Simulation summary

We ran GGA-PBEsol on Pb6SSeTe4 (space group Cm, no. 8) and found that its hole mass (harmonic mean over directions) is 0.117 m_e. When In2Se3Zr (space group P21/m, no. 11) ((010) in-plane biaxial strain of +2.4%, no out-of-plane cell relaxation) is calculated with HLE16, the calculated band gap is 0.39 eV. We ran MACE-MPA-0 (machine-learned potential) on H3Li3O3W (space group R3, no. 146) and found that its bulk modulus is 51 GPa. When Ge2HgMgP4 (space group I-4, no. 82) (under uniaxial strain of -2.4% in the [001] direction) is calculated with HSE06, the mean transverse strain is 0.845 %. When Hg7MgS4Se4 (space group P3m1, no. 156) is calculated with r²SCAN, the density is 7.079 g/cm³, the mean distance to the nearest neighbour is 2.590 Å, the lattice constant a is 4.263 Å, the lattice constant c is 27.91 Å and the mean distance from the Hg site to its 4 nearest neighbours is 2.625 Å. When Ba2BrKO6 (space group R-3, no. 148) is calculated with r²SCAN, the formation energy is -1.56 eV/atom. We ran vdW-DF3-opt2 on N2O3Sc6 (space group C2/m, no. 12) and found that its density of states within about 0.4 eV of the Fermi level is 0.365 states/eV per atom. When Pt7Ta6 (space group R-3m, no. 166) is calculated with r²SCAN, the volume is 16.6 Å³/atom. We ran r2SCAN+rVV10 on C6H8Cl2N2Ni (space group P2/c) (at 3 GPa) and found that its longest distance from Cl to its first shell of neighbours is 2.206 Å and its change in volume is -11.21 %. We ran GGA-PBEsol on CrPt5 (space group P4/mmm) (-1% biaxial strain in the (001) plane) and found that its volume is 14.2 Å³/atom. We ran r²SCAN on NbPtSeSn2Te7 (space group Pm, no. 6) (uniaxially strained by -2.25% along [001], zero transverse strain) and found that its calculated band gap is 0.00 eV. When Ge2HfO8Si (space group Cmmm, no. 65) is calculated with AM05, the hole mass (harmonic mean over directions) is 1.723 m_e.